## In2Au3Ba8 (Cmmm)
DFT-r2SCAN results
reflectivity at 450 nm: 34 %
reflectivity at 550 nm: 36 %
reflectivity at 633 nm: 41 %
reflectivity at 650 nm: 46 %

## AuPdCa2 (P4/mmm)
DFT-r2SCAN results
reflectivity at 450 nm: 49 %
reflectivity at 550 nm: 61 %
reflectivity at 633 nm: 69 %
reflectivity at 650 nm: 71 %